When Nb2O5(100) grown on WS2(0001) is calculated with r2SCAN+rVV10, the ideal work of separation (W_sep) is 0.375 J/m², the shortest interfacial contact distance is 2.98 Å and the interface dipole is 0.208 eV. We ran r2SCAN+rVV10 on AgMg(110) on Zr-ended Zr2SnC(0001) (211 MAX structure) and found that its separation work is 2.75 J/m², its adhesion energy Wad (capped at twice the metal's surface energy) is 2.18 J/m², its θc is 0 ° and its equilibrium interface separation deq is 2.56 Å. When P63/mmc Mg(0001) on P6/mmm ZrB2(0001), fit 2 is calculated with r2SCAN+rVV10, the ideal work of separation (W_sep) is 4.39 J/m², the shortest interfacial contact distance is 2.49 Å and the Φ(Mg) − Φ(ZrB2) is -2.30 eV. When P-4m2 InGaP2(112) [zincblende (110)] on Ia-3 Lu2O3(110) is calculated with r2SCAN+rVV10, the ideal work of separation (W_sep) is 0.779 J/m², the shortest interfacial contact distance is 1.94 Å and the interface dipole is 1.74 eV. When R-3m Sb2Te3(0001) on P21/c PrCuS2(001) is calculated with r2SCAN+rVV10, the ideal work of separation (W_sep) is 0.311 J/m², the shortest interfacial contact distance is 3.09 Å and the interface dipole is -0.157 eV. We ran r2SCAN+rVV10 on the interface between Os(0001) and Zr-ended CaZrO3(010) (remark: this method failed a lab check: a work of adhesion's change between two substrates) and found that its separation work is 1.78 J/m², its adhesion energy Wad (capped at twice the metal's surface energy) is 1.78 J/m² and its θc is 121 °. When La2O2S(01-11) grown on NaCl(100), coincidence cell 2 is calculated with r2SCAN+rVV10, the ideal work of separation (W_sep) is 0.520 J/m², the shortest interfacial contact distance is 2.33 Å and the interface dipole is 0.269 eV. We ran r2SCAN+rVV10 on rock-salt NbN(100) grown on rhombohedral Al2O3(01-12) (remark: this method failed a lab check: work of separation) and found that its ideal work of separation (W_sep) is 1.23 J/m². We ran r2SCAN+rVV10 on YSF(0001) grown on InP(111)B and found that its ideal work of separation (W_sep) is 0.727 J/m², its shortest interfacial contact distance is 2.12 Å and its interface dipole is 0.353 eV. When Cu3Ge(001) grown on KBrO3(11-20) is calculated with r2SCAN+rVV10 (remark: this method failed a lab check: work of separation), the ideal work of separation (W_sep) is 0.340 J/m². When Pd(110) grown on ZrB2(10-11) is calculated with r2SCAN+rVV10, the ideal work of separation (W_sep) is 4.04 J/m², the shortest interfacial contact distance is 2.16 Å and the Φ(Pd) − Φ(ZrB2) is 0.735 eV. We ran r2SCAN+rVV10 on PtSe2(0001) grown on Li2ZrF6(10-11) (remark: this method failed a lab check: work of separation) and found that its ideal work of separation (W_sep) is 0.191 J/m². We ran r2SCAN+rVV10 on LiZnP(110) grown on InP(100), coincidence cell 2 and found that its ideal work of separation (W_sep) is 0.752 J/m², its shortest interfacial contact distance is 2.51 Å and its interface dipole is -0.520 eV. When SrAl4O7(110) grown on Ge(111) is calculated with r2SCAN+rVV10, the ideal work of separation (W_sep) is 1.36 J/m², the shortest interfacial contact distance is 1.81 Å and the interface dipole is -2.42 eV. When P-62m TaN(10-11) on Pbcn W2C(101) is calculated with r2SCAN+rVV10, the ideal work of separation (W_sep) is 3.54 J/m², the shortest interfacial contact distance is 2.05 Å and the Φ(TaN) − Φ(W2C) is -0.458 eV. When Pmc21 AlGaN2(010) [wurtzite (10-10)] on Pna21 ZnCl2(110) is calculated with r2SCAN+rVV10, the ideal work of separation (W_sep) is 0.935 J/m², the shortest interfacial contact distance is 1.92 Å and the interface dipole is -0.160 eV. We ran r2SCAN+rVV10 on SrPd2(110) grown on MoO3(100) (remark: this method failed a lab check: work of separation) and found that its ideal work of separation (W_sep) is 2.10 J/m². When Sc2C(0001) grown on Ru(0001) is calculated with r2SCAN+rVV10, the ideal work of separation (W_sep) is 4.26 J/m², the shortest interfacial contact distance is 2.60 Å and the Φ(Sc2C) − Φ(Ru) is -0.761 eV. We ran r2SCAN+rVV10 on Si(100) grown on CsAu(100) and found that its ideal work of separation (W_sep) is 1.56 J/m², its shortest interfacial contact distance is 2.41 Å and its interface dipole is 0.537 eV. When MgAl2C2(10-11) grown on CuGaSe2(110) is calculated with r2SCAN+rVV10, the ideal work of separation (W_sep) is 0.657 J/m², the shortest interfacial contact distance is 2.43 Å and the interface dipole is -1.33 eV. When P6/mmm YSi2(11-20) on Cmcm YGe3(001) is calculated with r2SCAN+rVV10, the ideal work of separation (W_sep) is 1.49 J/m², the shortest interfacial contact distance is 2.46 Å and the Φ(YSi2) − Φ(YGe3) is -0.287 eV. We ran r2SCAN+rVV10 on Ir4Si5(001) grown on Nb3Sn(100) and found that its ideal work of separation (W_sep) is 3.77 J/m², its shortest interfacial contact distance is 2.48 Å and its Φ(Ir4Si5) − Φ(Nb3Sn) is 0.869 eV. We ran r2SCAN+rVV10 on Im-3m Ta(110) on Pnma BaSi2O5(100) (remark: this method failed a lab check: work of separation) and found that its ideal work of separation (W_sep) is 0.466 J/m². We ran r2SCAN+rVV10 on Fm-3m CoSi2(111) on P42/mnm MoO2(100), fit 3 and found that its ideal work of separation (W_sep) is 1.58 J/m², its shortest interfacial contact distance is 1.64 Å and its Φ(CoSi2) − Φ(MoO2) is -1.03 eV. When Pnnm RuSb2(010) on P-3m1 Ag2BaS2(10-11) is calculated with r2SCAN+rVV10, the ideal work of separation (W_sep) is 0.450 J/m², the shortest interfacial contact distance is 2.48 Å and the interface dipole is 0.949 eV. When CsCl(110) grown on GaAs(110) is calculated with r2SCAN+rVV10, the ideal work of separation (W_sep) is 0.267 J/m², the shortest interfacial contact distance is 3.78 Å and the interface dipole is -0.355 eV. We ran r2SCAN+rVV10 on Au(100) grown on Ag2ZnSnS4(001) (remark: this method failed a lab check: work of separation) and found that its ideal work of separation (W_sep) is 1.07 J/m². When the interface between Cu3Au(111) and polar orthorhombic hafnia-structured ZrO2(100) is calculated with r2SCAN+rVV10 (remark: this method failed a lab check: a work of adhesion's change between two substrates), the separation work is 0.740 J/m², the adhesion energy Wad (capped at twice the metal's surface energy) is 0.741 J/m² and the θc is 123 °. When NdZn(110) grown on Sr3BiN(110) is calculated with r2SCAN+rVV10 (remark: this method failed a lab check: work of separation), the ideal work of separation (W_sep) is 0.917 J/m². When RuO2(101) grown on MgF2(101), coincidence cell 2 is calculated with r2SCAN+rVV10 (remark: this method failed a lab check: work of separation), the ideal work of separation (W_sep) is 2.08 J/m². We ran r2SCAN+rVV10 on P63/mmc Zr(10-11) on C2/m MnPS3(001) (remark: this method failed a lab check: work of separation) and found that its ideal work of separation (W_sep) is 2.90 J/m². When CoSn2(110) grown on WC(10-10) is calculated with r2SCAN+rVV10, the ideal work of separation (W_sep) is 3.00 J/m², the shortest interfacial contact distance is 1.94 Å and the Φ(CoSn2) − Φ(WC) is -1.08 eV.